Calculated properties

| Crystal | Space group | Case | Method | Remark | Result |
|---|---|---|---|---|---|
| tetragonal copper dialuminide (CuAl$_2$) | I4/mcm | Cd dissolved, element-rich limits at μ$_i$ = μ$_i$(pure element) or where a vacancy formation energy reaches zero, other compounds neglected | PBEsol on r²SCAN geometries | the same calculation in r2SCAN missed its lab check; this route is in doubt | activation energy for Al-vacancy-mediated diffusion at equilibrium under Cu-rich conditions, referenced to the most stable site 1.73 eV; equilibrium E$_a$ for Al-vacancy-assisted diffusion from the ground-state site, Al-rich 2.00 eV |
| cubic platinum dialuminide (PtAl$_2$) | Fm$\bar{3}$m | Au dissolved, element-rich limits at μ$_i$ = μ$_i$(pure element) or where a vacancy formation energy reaches zero, other compounds neglected | optB86b-vdW on r²SCAN geometries | the same calculation in r2SCAN missed its lab check; this route is in doubt | activation energy for Al-vacancy-mediated diffusion at equilibrium under Pt-rich conditions, referenced to the most stable site 1.82 eV; equilibrium E$_a$ for Al-vacancy-assisted diffusion from the ground-state site, Al-rich 5.87 eV |